## MnPdO4 in P2/c
r2SCAN+U results
compression modulus: 222 GPa

## Zn2W3O8 in R-3m
r2SCAN+U results
compression modulus: 176 GPa

## Ti3W2ReSi12 in C222
r2SCAN results
compression modulus: 195 GPa

## YTa3O9 in P21/m
r2SCAN results
compression modulus: 149 GPa

## CaAu2Si2 in I4/mmm
r2SCAN+rVV10 results
compression modulus: 109 GPa

## Be11CrO12 in P42/mmc
r2SCAN+U results
compression modulus: 218 GPa

## Cu4SiS5 in I-4
r2SCAN results
compression modulus: 89 GPa

## Hf6InSb in Pm-3
r2SCAN results
compression modulus: 116 GPa

## MnFeCo4 in P3m1
r2SCAN results
compression modulus: 187 GPa

## MgGeN2 in Pca21
r2SCAN results
compression modulus: 163 GPa

## MgSi9C9 in P3m1
PBEsol results
compression modulus: 201 GPa

## LaMoN3 in R3c
r2SCAN results
compression modulus: 150 GPa

## Zn3GaSbTe3 in Pmm2
r2SCAN+rVV10 results
compression modulus: 52 GPa

## In2TiSe5 in C2/m
r2SCAN results
compression modulus: 38 GPa

## Pd3Ga2O9 in C2/m
r2SCAN results
compression modulus: 58 GPa

## In2ZrS4 in Imma
r2SCAN results
compression modulus: 47 GPa

## Sc2Hf5N8 in I4/mmm
r2SCAN results
compression modulus: 233 GPa

## Li2Ag4Te3 in P2/c
r2SCAN+D4 results
compression modulus: 43 GPa

## ZnBe7O8 in P-4m2
r2SCAN results
compression modulus: 213 GPa

## Mn3CrO4 in Cmmm
r2SCAN+U results
compression modulus: 148 GPa

## perovskite CaHfS3
r2SCAN+rVV10 results
compression modulus: 80 GPa

## Ba6IrPt in R3
r2SCAN results
compression modulus: 11 GPa

## MgSc5O8 in R-3m
r2SCAN results
compression modulus: 167 GPa

## Ti2TcFe in Fm-3m
r2SCAN results
compression modulus: 170 GPa

## Ti5N2 in C2/c
r2SCAN results
compression modulus: 183 GPa

## Na2Cd3GeTe3Se3 in P1
r2SCAN results
compression modulus: 27 GPa

## BaNiC2 in P41
r2SCAN+rVV10 results
compression modulus: 92 GPa

## BaY2S4 in Pnma
r2SCAN results
compression modulus: 64 GPa

## NdPt3B in P4mm
r2SCAN results
compression modulus: 186 GPa

## Ga2V3O8 in C2/c
r2SCAN+U results
compression modulus: 169 GPa

## Cu4Co3AlO8 in P63/mmc
r2SCAN+U results
compression modulus: 196 GPa

## NaTlGa2Te4 in P4/mcc
r2SCAN results
compression modulus: 25 GPa